First-principles data

Formula & Symmetry & Case & Theory & Remark & Result \\
\hline
zinc-blende boron phosphide & - & Pd_B & DD-RSH-CAM & less sure for a partly filled d or f shell & transition level ε(+/0) measured from the VBM 0.78 eV; transition level ε(+/0) measured down from the CBM 1.18 eV; transition level ε(0/-) measured from the VBM 1.44 eV; transition level ε(0/-) measured down from the CBM 0.51 eV \\
θ-tantalum nitride & - & diffusion of nitrogen-site phosphorus via nitrogen vacancies, path: the lowest for long-range travel within one plane & RPBE & a doubtful electronic state; not checked against measurements & migration barrier 4.48 eV \\
clean TiN(100) & - & surface Ti atom (bonded to 5 N, and to N of the adsorbate; level with the adsorbate-free surface's top heavy atom; one of 3 alike) beside the adsorbed product of the step W(NtBu)2(NMe2)2 → W(NtBu)2(NMe2)* + NMe2*, adsorption density 0.86 nm⁻² & r2SCAN on r2SCAN+rVV10 geometries & the product may have lower forms & Ti Bader charge (ground state) 1.87 e; Bader charge on Ti in the core-hole state, including the charge of the hole 1.50 e; initial-state ΔBE(Ti 2p3/2) range across like atoms (max − min) 0.30 eV \\
a-InGaZnO (In:Ga:Zn = 3:1:1) & - & In atom (bonded to 6 O; 3.16 Å from the defect) at interstitial H (charge +1; as a hydroxyl; nearest metals Ga at 2.4 Å, In at 2.6 Å, Ga at 2.6 Å, In at 2.9 Å and In at 2.9 Å) & LAK on r2SCAN geometries & such values missed their lab check, which had only other elements; a learned potential made the glass & indium-115 quadrupolar coupling C_Q 160 MHz \\
amorphous InGaZnO4 with an amorphous HfO2 overlayer & - & O atom (bonded to 1 Zn at 1.91 Å and 2 In at 2.04 to 2.14 Å; 5.2 Å from the defect's centre; 5.3 Å into the amorphous InGaZnO4 from the interface) at a Ga vacancy with added 2 H (charge +2; spin moment 1 μB; 2.3 Å into the amorphous InGaZnO4 from the interface) in a stack & PBEsol ΔSCF on HSE06 geometries & atoms' shifts narrowly missed their lab check; one small model of the interface; the mean of any spin-split line; includes a wider rearrangement of the stack; atoms move off their sites & O 1s CLS vs. the same atom with the defect absent 0.01 eV \\
the aqueous cleavage of the Si-Ge bond of Si(GeH3)(OH)2-GeH3 (a cluster model of SiGe) by HF & - & no further explicit waters, etchant at 1 mol/L, direct path with no adduct & ωB97M-V/SMD//B3LYP-D4 & this method missed its lab check; ωB97M-V's barriers for Ge and SiGe are far above those from measured etch rates & effective activation Gibbs energy at 25 °C (maximum rise above the lowest preceding minimum, reactants included) 156.5 kJ mol⁻¹; log10 of the per-bond transition state theory rate in s⁻¹ at 25 °C in 1 M etchant -14.6; log k2 (Eyring, per bond, k2 in M⁻¹ s⁻¹, 25 °C, infinite dilution) -14.6 \\
SiO2(101) (α-cristobalite, 4.9 single silanols/nm²) & - & band of the bend of OH bonded to Hf and Si (mixed with the Si-O stretch of OH bonded to Si; bend of OH bonded to Si; the higher in wavenumber of 2 such; 2 modes per cell) at the reacting site before the step Hf-O-H* + GaMe3 → Hf-O-GaMe2* + CH4 (earlier: HfCl4 binds at O-H and loses Cl as HCl, then H2O replaces the grafted group's Cl with OH, releasing HCl (three times)), supercell cross-section 1.6 nm² & rev-vdW-DF2 & such values missed their lab check in r2SCAN+rVV10 & harmonic vibrational frequency (intensity-weighted average) 980 cm^-1 \\
supported Co_6 cluster on a single layer of MoTe2 & - & lowest-energy structure found, unreacted with the surface & rev-vdW-DF2 & the same calculation in r2SCAN+rVV10 missed its lab check; an atom lies within the surface; includes the cost of raising sunken adatoms to the surface; a larger cell may hold a lower, longer shape; rests on an intact structure that is metastable against reacting with the surface & cluster binding energy per atom vs. separated adatoms on the surface (positive = bound) -0.57 eV; dissociation energy for loss of one atom as an isolated adatom -0.38 eV \\
a 3-atom Mn cluster on bare ZrN(100) & - & lowest heaped or upright form & r2SCAN+rVV10 & - & r_min(Mn-Mn) within the cluster 2.53 Å; nearest-neighbor distance to a surface N atom 1.97 Å; Bader charge transfer from the cluster to the support (positive when the cluster loses electrons) -0.26 e; μ_spin(cluster), Hirshfeld 3.7 μ_B; adhesion energy from a single-point free-cluster reference at the supported geometry (positive if bound) 5.25 eV \\
coherently strained Al0.25Ga0.75N on GaN(0001) & - & N atom (bonded to 4 Ga at 1.88 to 1.99 Å; 2.7 Å from the defect's centre; 4.3 Å into the GaN from the interface at the Ga face (0001) of GaN) at interstitial H (charge +1; 2.4 Å into the GaN from the interface at the Ga face (0001) of GaN) in a stack & PBEsol ΔSCF on HSE06 geometries & atoms' shifts narrowly missed their lab check; one small model of the interface; the alloy is an ordered stand-in & N 1s CLS vs. the same atom with the defect absent 0.53 eV; N 1s core-level shift in the initial-state approximation, with respect to the same atom in the absence of the defect 0.55 eV; contribution of final-state screening to the nitrogen 1s XPS shift compared with the same atom without the defect -0.02 eV \\
a-InGaZnO (In:Ga:Zn = 1:1:2) & - & Zn atom (bonded to 4 O and 1 H; to 4 O without the defect; 1.87 Å from the defect) at an O vacancy with one H 2.1 Å away (charge -1; as H on metal; the missing O was bonded to 1 Ga and 3 Zn; the metals nearest to the vacant site are Ga at 1.5 Å, Zn at 1.7 Å, Zn at 1.8 Å, Zn at 2.0 Å and Zn at 3.3 Å) & DFT (r2SCAN) & not checked against measurements; a learned potential made the glass; it may ionize in a larger cell; metals trap two of the electrons, and in HSE06 such forms are almost never as stable as charge +1; without the cell's charged background, about 0.2 eV higher per unit of positive charge; with the core hole its sign may differ & Zn 1s BE shift (initial state only) vs. mean Zn BE of the defect-free film 0.13 eV; change in the atom's initial-state Zn 1s binding energy on introducing the defect 0.11 eV \\
clean Cu(111) surface & - & Ge atom (bonded to 2 Cl, and to 3 Cu of the surface) of intact adsorbed GeCl2, adsorption density 1.14 nm⁻² & RPBE ΔSCF on r2SCAN+rVV10 geometries & its lab check passed, but had no case like this; a 3p hole stands in for the 3d one; at best metastable, as a reacted form is lower & Ge 3d5/2 binding energy (referenced to the Fermi level, calibrated to one measured line) 29.82 eV \\
reaction ZrCp2Cl2* → ZrCpCl2* + (Cp)* on Si-terminated ZrSi2(021) (axes c < a < b) & - & - & r2SCAN+rVV10//rev-vdW-DF2 & the same calculation in rev-vdW-DF2 missed its lab check; the barrier may be far too high, as the path may not begin at the reactant's lowest pose; the saddle is mainly another motion than the bond's breaking & activation energy from the adsorbed reactant 0.97 eV; apparent activation energy relative to the gas-phase reactant -0.12 eV \\
clean diamond(100) in the symmetric-dimer (2×1) structure & - & C atom (in C8H23HfN4; bonded to 2 H and N, and to C of the surface) of reacted Hf(NMe2)4 (split into C8H23HfN4 (on C) and H (on C)), adsorption density 0.99 nm⁻² & HSE06 ΔSCF on r2SCAN+rVV10 geometries & not checked against measurements; other products may be lower & core-level C 1s binding-energy shift relative to C bonded to 3 H and N in gaseous Hf(NMe2)4, a mean over 8 such atoms 0.28 eV \\
initially adsorbate-free W(110) slab with H added at an areal density of 10.6 nm⁻² & - & recoil ejection of WH from the surface, WH with its shared ligands kicked outward normal to the surface, its W bonded to 10 surface W and 2 surface H atoms, its H atoms making 2 bonds to surface W, W 1.06 Å under the uppermost atom, 0.85 nm², 0 K, one run at 11.46 eV recoil, fragment being the kicked atoms carrying any ligands that held on, minus any that split away & r2SCAN molecular dynamics & - & kinetic energy of the departing fragment along the surface normal at t = 16.19 fs 9.94 eV; kinetic energy of the departing fragment along the surface normal at t = 31.59 fs 8.06 eV; kinetic energy of the departing fragment along the surface normal at t = 50.38 fs 6.33 eV; kinetic energy of the departing fragment along the surface normal at t = 70.54 fs 4.47 eV; kinetic energy of the departing fragment along the surface normal at t = 96.57 fs 2.92 eV; kinetic energy of the departing fragment along the surface normal at t = 129.9 fs 1.73 eV \\
rutile TiO2 & P42/mnm & Mg on Ti's site next to Mg on Ti's site, charge -1, spin 1/2, about C1 symmetry, nucleus: O with 1 O at 1.32 Å, 2 Mg at 2.03 to 2.25 Å and 1 Ti at 2.56 Å, 1.32 Å from the atom with the most spin & r2SCAN on HSE06 geometries & this charge is never the stable one; the sign means little, as η is near 1 & CQ(¹⁷O) 15.5 MHz \\